At the r2SCAN meta-GGA level, rhombohedral Zr$_{4}$SnS$_{8}$ (R$\bar{3}$m, rhombohedral) shows an a of 7.281 Å and a c-axis length of 20.55 Å.

According to PET-OMat-S (machine-learned potential), tetragonal NiZrP$_{2}$ (100) (P4/nmm, tetragonal) (3.6 Å film) has a surface formation energy of 1.4 J m-2.

According to r2SCAN+rVV10, a neutral Co-on-In antisite (next to 1 Co, 4 Hf, 5 In and 2 Zr) in Hf2Zr2Co2In5 (P2/m) (33-atom cell) (remark: doubtful: the cells may be in different spin or electronic states, so their differences needn't come from the stated change) has a mean density of states in a window of roughly ±0.4 eV centred on E$_{F}$ of 0.520 states/eV per atom.

At the DFT (PBEsol) level, Ge substituting for Al (12-fold site) in UFe4Al8 (C2/m) (1 in 16) shows a mean density of states in a window of roughly ±0.4 eV centred on E$_{F}$ of 0.943 states/eV per atom, a spin polarization P close to the Fermi level of 23.13 %, a net spin magnetic moment per cell of 12.7 μB and a maximum site-projected spin moment of 1.382 μB.

At the vdW-DF2 level, orthorhombic CsTlCu$_{2}$Cl$_{4}$ (010) (I222, orthorhombic) (4.0 Å film) (remark: doubtful: it includes the strain energy of another functional's geometry) shows a surface formation energy of 0.2 J m-2.

At the DFT (PBEsol) level, monoclinic ordered CaRhSn$_{0.25}$Si$_{0.5}$Ge$_{0.25}$N (Pm, monoclinic) shows an enthalpy of formation of -0.9 eV/atom.

According to r2SCAN meta-GGA, a neutral vacant Cd site (next to 1 O) in trigonal Cd$_{2}$OS (P3m1, trigonal) (36-atom cell) (remark: doubtful: the result may have an error that comes from the set-up or the analysis) has an average nearest-neighbor outward relaxation at the defect site of 0.204 Å.

According to r2SCAN meta-GGA, CoCu8 (I4/mmm) has a mean density of states in a window of roughly ±0.2 eV centred on E$_{F}$ of 0.325 states/eV per atom, a spin polarization P close to the Fermi level of -9.83 % and a maximum site-projected spin moment of 1.848 μB.

According to DFT (PBEsol), YNiSiN (P4/nmm) has an enthalpy of formation of -1.2 eV/atom.

At the DFT (PBEsol) level, a Ni dopant on a Cu site in tetragonal Co$_{2}$CuAl$_{3}$ (P4/mmm, tetragonal) (1 in 4) shows a mean density of states in a window of roughly ±0.4 eV centred on E$_{F}$ of 0.437 states/eV per atom.

At the r2SCAN meta-GGA level, tetragonal RhNi$_{3}$ (100) (I4/mmm, tetragonal) (7.1 Å film) shows a mean density of states in a window of roughly ±0.2 eV centred on E$_{F}$ of 1.132 states/eV per atom, a spin polarization P close to the Fermi level of -73.88 % and a maximum site-projected spin moment of 1.079 μB.

According to DFT (PBEsol), rhombohedral ordered W$_{0.6}$Mo$_{0.4}$ (0001) (R$\bar{3}$m, rhombohedral) (4.5 Å film) has a calculated bandgap of 0.0 eV.

According to HSE06 hybrid DFT, Ga substituting for Ti in L12 TiPd3 (Pm-3m) (1 in 8) (remark: doubtful) has a mean density of states in a window of roughly ±0.4 eV centred on E$_{F}$ of 0.142 states/eV per atom.

According to DFT-LDA, a film, in (010) orientation, of Ni$_{2}$SnSb (about 10 Å thick (on the ordered crystal's own axes), with Ge for the outermost Sn) has a mean density of states in a window of roughly ±0.2 eV centred on E$_{F}$ of 0.511 states/eV per atom.

At the HSE06 hybrid DFT level, orthorhombic Ni$_{4}$Al (001) (Imma, orthorhombic) (11.9 Å film) shows a mean density of states in a window of roughly ±0.2 eV centred on E$_{F}$ of 0.278 states/eV per atom, a spin polarization P close to the Fermi level of 21.57 % and a maximum site-projected spin moment of 0.794 μB.

At the PET-OMat-S (machine-learned potential) level, triclinic Fe$_{3}$Co$_{4}$PdB$_{8}$ (P1, triclinic) shows an atomic volume of 8 Å3/atom.